orthorhombic HfRuGe (Pnma), biaxially strained by +0.5% in the (100) plane
functional: hybrid DFT (HSE06)
computed E_gap: 0.00 eV

hexagonal Ta2MoS4Se2 (P-6m2)
functional: DFT (LDA)
remark: doubtful: it includes the strain energy of another functional's geometry
formation energy: -1.15 eV/atom